Q: What does r²SCAN+rVV10 give for the reaction Al(CH3)3(g) → Al(CH3)2* + CH3* (dissociative adsorption) at the two atoms of one dimer (bare Ge and bare Ge) on otherwise H-passivated Ge(001)-2×1 surface (2.56 nm² cell)?
A: The Al–Ge distance for the bond formed in the reaction, in the product is 2.46 Å and the C–Ge distance for the bond formed in the reaction, in the product is 1.98 Å.